First-principles data

* Ru/a-TaN/Ru junction with an approximately 20 Å film of melt-quenched TaN between hcp Ru(0001) slabs, lowest-energy of 3 small samples, layers listed bottom to top, close-packed rows parallel: DFT (PBEsol) (remark: the same calculation in r2SCAN missed its lab check; a learned potential made the glass) unrelaxed work of separation at the weakest rigid cut 4.27 J/m^2, work of separation with relaxation, at the weakest rigid cut 2.20 J/m^2, rigid work of separation between the lower Ru and the TaN 4.86 J/m^2, rigid-cut work of separation, TaN/upper Ru 5.30 J/m^2
* B20 CoSi(001) / about 10 Å of melt-quenched TaN / B20 CoSi(001) junction, lowest-energy of 3 small samples, layers listed bottom to top, close-packed rows parallel: RPBE (remark: the same calculation in r2SCAN missed its lab check; a learned potential made the glass) unrelaxed work of separation at the weakest rigid cut 3.58 J/m^2, work of separation with relaxation, at the weakest rigid cut 2.98 J/m^2, rigid work of separation (between the lower CoSi and the TaN) 3.64 J/m², rigid work of separation (between the TaN and the upper CoSi) 3.96 J/m²